Calculated properties

Formula & Space group & System & Theory & Remark & Result \\
\hline
wurtzite AlN & P63mc & Si on N's site, net spin 1 μB at charge +4 and 2 μB at charge +3 & HSE06 & it has rearranged away from the named sites; one charge is never the lowest (negative U); an unsure charge correction; such energies were too low in their lab check & vertical optical emission energy, conduction band to defect, charge +4 before capture 2.50 eV; vertical photoionization energy for hole emission from charge state +4 3.09 eV \\
bare W(110) surface & - & reaction Hf(MeCp)2Me(OMe) → Hf(MeCp)2(OMe)* + Me* (Hf(MeCp)2Me(OMe) = methoxo(methyl)bis(methylcyclopentadienyl)hafnium) at a full inhibitor layer of acetic acid (bound by AcOH → C2H3O2* + ½ H2; 7.4 per nm²), less one molecule per cell,, 1.48 nm² surface unit cell & r2SCAN+rVV10 & not checked against measurements; from a constrained structure, not a true saddle; the inhibitors move aside, over an unknown barrier & transition-state energy relative to the separated reactants 3.47 eV; energy barrier with respect to the adsorbed state 4.02 eV; ΔE‡ shift of the TS level by the inhibitor (inhibited − uninhibited, best site on each) 6.55 eV \\
AlRu & Pm-3m & vacancy-assisted Ta migration, substitutional on the Al site, paired with V_Al & PBEsol on r2SCAN geometries & not checked against measurements; the vacancy wasn't relaxed in its final electronic state & vacancy–solute binding energy, positive for attraction -0.10 eV \\
CoSi & P213 & interstitial Si, having pushed one Co off its site & r2SCAN & - & Ω_rel (supercell size: 216 sites) 20.8 Å3; distance from the point-defect atom to the closest cobalt atom 2.04 Å; Bader charge on the Si point-defect atom 0.73 e \\
alpha-quartz O2Si & - & pair made of substitutional As on the Si site and an interstitial F atom, charge +1, spin 1/2, about C1 symmetry, nucleus: O with 2 Si at 1.59 to 1.61 Å, 4.11 Å from the atom with the most spin & HSE06 & - & ¹⁷O isotropic hyperfine coupling constant -6.94 MHz; anisotropic part b of the ¹⁷O hyperfine interaction (A∥ = a_iso + 2b) -2.21 MHz; ¹⁷O quadrupolar coupling constant C_Q -5.15 MHz; η 0.26; net spin within the atom's Voronoi cell 0.011 electrons; site-projected net spin of s character (PAW sphere) 0.001 electrons \\
hexagonal La2O3 & P-3m1 & substitutional Mn on the La site, spin-polarized, total moment 1 μB at charge state +3 and 2 μB at charge state +2 & DD-r2SCAN & the spin is unsure; may be a broken-symmetry spin state; the host also self-traps holes; such barriers missed their lab check, and real ones can be far lower & ΔE_b for hole capture, q = +2 (classical, from potential energy curves along the configuration coordinate) 0.00 eV; Marcus activation energy for hole capture by the defect in charge state +2 0.00 eV \\
BCl2* → BCl* + Cl* on Ru(0001) precovered with 23.6 B/nm² & - & 1.02 nm² surface supercell & harmonic transition-state theory on rev-vdW-DF2 & this method missed its lab check on clean surfaces' barriers; the layer has a lower arrangement that the search missed; the barrier may be too high, as the path starts above the reactants' lowest state; the surface itself rearranges; the layer rearranges into a lower form than its reference; the search may have missed a lower arrangement of the layer & log10 k_f(200 °C) in s⁻¹ 6.2; log10 k_f(300 °C) in s⁻¹ 7.3; log10 k_f(400 °C) in s⁻¹ 8.1 \\
gas-phase reaction MoCp2H2 → MoCp2H + H & - & - & r2SCAN-D4//PBE0-D3(BJ) & not checked against measurements & bond dissociation enthalpy (BDE) at 298 K 276.2 kJ/mol \\
the reaction Si2H6* + Br* → SiH3SiH2* + HBr* on Si-terminated ZrSi2(021) (axes c < a < b) & - & - & rev-vdW-DF2 & not checked against measurements; a pose with a barely broken bond is lower & reaction energy relative to isolated adsorbed species, without coadsorbate interactions 0.63 eV \\
pair of neutral Na and Rh atoms in vacuum & - & lowest-energy electronic solution found, vs. two non-interacting atoms & scalar-relativistic r2SCAN & not checked against measurements & interatomic potential at 0.2 Å 9176.8 eV; interatomic potential at 0.25 Å 5639.5 eV; interatomic potential at 0.3 Å 3677.7 eV; interatomic potential at 0.35 Å 2533.3 eV; interatomic potential at 0.4 Å 1820.2 eV; interatomic potential at 0.45 Å 1327.3 eV \\
amorphous In-Ga mixed oxide with a molar In-to-Ga ratio of 3:1 & - & 12 O atoms (those within 4 Å of the defect) at an O vacancy holding one H (charge +1; as H on metal; the missing O was bonded to 3 In and 1 Ga; nearest metals Ga at 1.8 Å, In at 2.3 Å, In at 2.4 Å, In at 2.8 Å and In at 3.7 Å) & r2SCAN & not checked against measurements; a learned potential made the glass; without the cell's charged background, about 0.2 eV higher per unit of positive charge & mean O 1s ΔBE (initial state, same atoms, defective minus defect-free) 0.07 eV \\
CTi & Fm-3m & dissolved Ni, chemical-potential range limited by precipitation of the pure elements or by vacancies forming spontaneously, without other compounds as competing phases & optB86b-vdW on r2SCAN geometries & not checked against measurements & activation energy for interstitial diffusion at equilibrium under Ti-rich conditions, referenced to the most stable site 3.90 eV; activation energy for interstitial diffusion at equilibrium under C-rich conditions, referenced to the most stable site 3.63 eV \\
electron-induced dipolar dissociation of gaseous GaOF into O⁻ and GaF⁺ & - & - & CCSD(T)//ωB97X-D3(BJ) & not checked against measurements & thermochemical onset at 0 K 12.12 eV \\
a free-standing (101) film of 8 cation layers cut from polar orthorhombic (Pca21) ZrO2 & - & polar axis c, with 1 HCl taken up on each face per 37 Å² cell, faces named by its polarization as cut & r2SCAN+rVV10 & not checked against measurements; the film left that phase as it relaxed, and what it became depends on the search & excess normal force per unit width per face along the 5.06 Å cell edge (positive in tension) -2.49 N/m; excess in-plane normal force per unit width per face perpendicular to the 5.06 Å cell edge (positive in tension) 0.64 N/m; per-face excess shear stress magnitude along the 5.06 Å cell vector 0.23 N/m \\
second transition state in the aqueous cleavage of the Si-N bond of SiCl(OH)2-NHSiH3 (a cluster model of nitride with leftover Cl) by F⁻ & - & 3 further explicit waters, etchant at 1 mol/L, associative path; at this point: Si-N breaks and 2 H transfers & ωB97M-V/SMD//B3LYP-D4 & - & Wiberg bond index of the Si–N bond to the leaving group 0.48; intrinsic atomic orbital partial charge on the central silicon atom 1.75 e; IAO atomic charge on the departing N atom -1.03 e \\
low-density non-crystalline InGaZnO4 (mass density 4.75 g/cm³) & - & O atom (bonded to 2 In and 2 Zn; 3.58 Å from the defect) at an O vacancy holding one H (charge -1; as H on metal; the missing O was bonded to 2 In, 1 Ga and 1 Zn; nearest metals Zn at 2.1 Å, Ga at 2.2 Å, In at 2.6 Å, Ga at 3.2 Å and In at 3.2 Å) & r2SCAN & such values missed their lab check; a learned potential made the glass; it may ionize in a larger cell; metals trap two of the electrons, and in HSE06 such forms are almost never as stable as charge +1; includes a lasting rearrangement of the glass & ¹⁷O NMR quadrupolar coupling parameter C_Q 2.56 MHz; quadrupole asymmetry parameter η 0.54 \\
reaction Hf(N(CH3)2)2(NH)* → Hf(N(CH3)2)(NH)* + N(CH3)2* on Hf/N-terminated HfN(100) & - & - & rev-vdW-DF2 & the program warned about an electronic state & hafnium-nitrogen distance in the activated complex (bond being broken) 3.47 Å; rigid-slab imaginary frequency at the first-order saddle point, given as a positive number 79 cm⁻¹; net atomic Bader charges summed over the adsorbate in the transition state -0.92 e; zero-point energy contribution to the forward activation barrier -0.07 eV \\
clean silicon (001) 2×1 surface under an equibiaxial in-plane strain of −1.5% & - & reaction SiH2Cl2(g) → SiHCl2* + H* (dissociative adsorption) at the two atoms of one dimer (bare Si and bare Si), surface cell area 2.29 nm² & r2SCAN+rVV10 & this method missed its lab check on barriers & activation energy with respect to the adsorbed reactant 0.23 eV; transition-state energy relative to the separated reactants -0.23 eV; backward reaction barrier 2.13 eV; max(E_j − E_i) over all states i and later states j of the reaction path 0.23 eV \\
gaseous Nb(SH)5 & - & name: pentakis(sulfanyl)niobium & binary-encounter-Bethe (BEB) theory on Hartree-Fock orbitals with an ωB97M-V threshold & not checked against measurements; Hartree-Fock's electronic state may differ from DFT's & total electron ionization cross section at 10 eV 0.200 Å²; total electron ionization cross section at 12 eV 1.36 Å²; total electron ionization cross section at 15 eV 4.75 Å²; total electron ionization cross section at 20 eV 10.7 Å²; total electron ionization cross section at 30 eV 17.9 Å²; total electron ionization cross section at 50 eV 22.8 Å² \\
gaseous Ru(OMe)2 & - & name: dimethoxoruthenium & ωB97M-V//ωB97X-D3(BJ) & not checked against measurements & VIE 8.39 eV; vertical EA 1.36 eV; adiabatic electron affinity E_ea 1.54 eV; VDE of the anion 1.66 eV \\
β-Si3N4(0001) with 6.0 OH and 6.0 NH per nm², carrying the product of O-H* + Ru(EtCp)2 → O-Ru(EtCp)* + EtCpH & - & reaction Ru(EtCp)* + H2 → RuH(EtCp)* + H* (with that H on an atom that held the fragment), 1.50 nm² cell & r2SCAN+rVV10 & not checked against measurements; the slab has a lower form & transition-state energy relative to the separated reactants 0.54 eV; final-state energy with products adsorbed, relative to reactants at infinite separation -0.08 eV \\
the reaction Ir(CH2CHCH2)(CO)* → Ir(CH2CHCH2)* + CO* on Ir(111) & - & - & RPBE//rev-vdW-DF2 & - & E_TS − E_IS, with the adsorbed reactant as initial state 0.18 eV \\
dissociative electron ionisation of an isolated HfCl(OH) molecule into Hf(OH)⁺, atomic chlorine and 2 outgoing electrons & - & - & PBE0-D3(BJ)//ωB97X-D3(BJ) & not checked against measurements; the spin-orbit correction may lower a closed shell slightly too much & thermochemical onset at 0 K 11.51 eV \\
gas-phase EI fragmentation pathway NH2I + e⁻ → NHI + H⁺ + 2e⁻ & - & - & PBE0-D3(BJ)//ωB97X-D3(BJ) & not checked against measurements & thermochemical onset at 0 K 17.52 eV \\
amorphous In-Ga-Zn-O (In:Ga:Zn = 2:2:1) & - & Ga atom (bonded to 4 O; 3.01 Å from the defect) at interstitial H (charge +1; as a hydroxyl; nearest metals Ga at 2.4 Å, Zn at 2.6 Å, In at 2.7 Å, Ga at 2.8 Å and In at 2.9 Å) & r2SCAN & such values missed their lab check; a learned potential made the glass & C_Q(⁷¹Ga) 24.7 MHz; quadrupole asymmetry parameter η 0.33 \\
pair of neutral Al and Sn atoms in vacuum & - & lowest-energy electronic solution found, vs. two non-interacting atoms & scalar-relativistic ωB97M-V & not checked against measurements & interatomic potential at 1.2 Å 46.64 eV; interatomic potential at 1.3 Å 31.56 eV; interatomic potential at 1.4 Å 21.52 eV; interatomic potential at 1.5 Å 14.58 eV; interatomic potential at 1.6 Å 9.686 eV; interatomic potential at 1.8 Å 3.693 eV \\
gaseous CF3O⁺ & - & much stretched, cation of: trifluoromethoxy radical & ωB97M-V//ωB97X-D3(BJ) & DFT may falsely share the charge between the ion's pieces & spin multiplicity of the ground state 3 \\
CH3N(CH)CH3 adsorbed on Al-terminated Al3Ti(110) & - & - & rev-vdW-DF2 & - & adsorbate net charge from Bader charge analysis -1.46 e; adsorption-induced work function shift Δφ for a surface area of 1.4 nm² per adsorbate -0.51 eV; highest harmonic vibrational frequency of the adsorbate 3014 cm⁻¹ \\
OH⁻ attack on a Si(OH)2F-OSi(OH)3 cluster representing SiO2 with Si–O bond rupture in aqueous medium & - & 1 further explicit water, etchant at 1 mol/L, an alternative to the lowest path found, associative path & r2SCAN-D4/SMD//B3LYP-D4 & this method missed its lab check; with so few waters the separated reactants lie too high, so the etchant seems too reactive & activation free energy at 25 °C (largest rise from the reactants or any earlier minimum) 44.8 kJ/mol \\
gas-phase dissociative electron attachment e⁻ + SnMeBr2 → SnBr2 + CH3⁻ & - & - & r2SCAN-D4//ωB97X-D3(BJ) & not checked against measurements & thermochemical onset at 0 K 1.08 eV \\
amorphous In-Zn mixed oxide with a molar In-to-Zn ratio of 1:3 & - & O atom (bonded to 2 In and 2 Zn at 1.93 to 2.22 Å), undefected host, quenched structure no. 3 & r2SCAN & such values missed their lab check; a learned potential made the glass; the sign means little, as η is near 1 & ¹⁷O NMR quadrupolar coupling parameter C_Q 2.48 MHz; quadrupole asymmetry parameter η 0.92 \\
an isolated pair of neutral C and V atoms & - & lowest electronic state found, relative to the separate atoms & scalar-relativistic ωB97M-V & not checked against measurements & interatomic potential at 1.4 Å -2.923 eV \\